First-principles data

zinc tungsten fluoride (ZnWF6) (R-3) | r²SCAN | average volume per atom: 12.9 A^3/atom
strontium cadmium oxide (SrCdO2) (Pnma) | GGA-PBEsol (remark: doubtful) | static k value: 16.4
wurtz-stannite CZSiS, uniaxial ε_[001] = +2.25%, ε_⊥ = 0 | r²SCAN+D3(BJ)-ATM | calculated band-gap energy: 1.68 eV; vs experiment: unstrained Cu2ZnSiS4 (orthorhombic, wurtzite-derived, Pmn21): band gap = 3.04 eV
gold indium telluride (AuInTe2) (P1), (001) in-plane biaxial strain of +1.6%, no out-of-plane cell relaxation | PET-OMAD-S (machine-learned potential) | energy difference ΔE with respect to the unstrained lattice: 3.316 meV atom⁻¹ | average in-plane stress (tensile positive): 1.046 GPa
Sc-Pd-Al compound Sc2PdAl6 (P-3m1), fixed Y2PdAl6 cell | DFT-LDA | DOS near E_F (about ±0.2 eV): 0.523 states/eV per atom
strontium lead selenide (SrPbSe2) (P4/mmm) | GGA-PBEsol (remark: doubtful) | ⟨ε_∞⟩: 12.98 | static refractive index n(0) averaged over directions: 3.603
Zr-Au compound ZrAu (P4/nmm) | MS2 | ΔH_f: -0.60 eV atom⁻¹
Cs4AgI3 (Cmmm) | rSCAN | average volume per atom: 58.8 A^3/atom